Simulation summary

At the DFT (r2SCAN) level, a W-for-Cr substitution in VCr<sub>2</sub>AlB<sub>4</sub> (Pmmm) (1-in-8 replacement) shows a lattice constant a of 2.949 Å, a lattice constant b of 2.968 Å, a lattice constant c of 8.104 Å, a mean distance from the doped site to its 6 nearest neighbours of 2.234 Å and a change in volume per atom of 1.788 %.
According to DFT (r2SCAN), a neutral Bi vacancy in Sr2ZnAsBi (Cmc21) (30-atom cell) has a theoretical widest gap near the Fermi level of 0.501 eV and a theoretical gap between filled and empty levels of 0.000 eV.
At the hybrid DFT (HSE06) level, the (100) face of BaAg<sub>2</sub>SiS<sub>2</sub>Te<sub>2</sub> (C2) (7.1 Å thin film) shows an ionization potential of 6.03 eV.
At the PET-OMat-S (machine-learned potential) level, MnCoNi<sub>2</sub> (P4/mmm) shows an energy of formation of -0.05 eV per atom.
At the GAM level, a neutral Y-site vacancy in YHfNi<sub>2</sub>Al<sub>4</sub> (Amm2) (simulation box of 32 atoms) shows a density of states within about 0.4 eV of the Fermi level of 0.477 states/eV per atom.
At the hybrid DFT (HSE06) level, a neutral O-site vacancy (next to 1 Ge, 1 Hf and 1 Sn) in HfSn<sub>2</sub>GeO<sub>8</sub> (Immm) (simulation box of 24 atoms) shows a theoretical widest gap near the Fermi level of 2.899 eV and a theoretical gap between filled and empty levels of 2.899 eV.
At the DFT (PBEsol) level, LaYLu<sub>2</sub>O<sub>6</sub> (Pmn2<sub>1</sub>) shows a mean distance from Y to its 8 nearest neighbours of 2.537 Å.
According to r²SCAN+SOC, the (100) face of Sr<sub>2</sub>Pd<sub>2</sub>Ag (P4/mbm) (11.1 Å thin film) has a work function of 2.33 eV.
At the hybrid DFT (HSE06) level, a neutral Nb-site vacancy in Y<sub>3</sub>NbO<sub>7</sub> (C222<sub>1</sub>) (simulation box of 44 atoms) shows a theoretical widest gap near the Fermi level of 2.090 eV, a theoretical gap between filled and empty levels of 0.564 eV, a net spin moment of the cell of 5 μB and a largest spin moment on one atom of 0.993 μB.
At the DFT (r2SCAN) level, a substitutional Co dopant in body-centered cubic gold (1-in-32 replacement) (remark: doubtful) shows a net spin moment of the cell of 1.942 μB.
At the vdW-DF2 level, a Fe-for-Ge substitution in chalcopyrite zinc germanium arsenide (1-in-8 replacement) shows a net spin moment of the cell of 4 μB and a largest spin moment on one atom of 3.131 μB.
According to DFT (PBEsol), the (001) face of IrCo<sub>8</sub> (I4/mmm) (7.0 Å thin film) has a net moment of 1.62 μB per atom.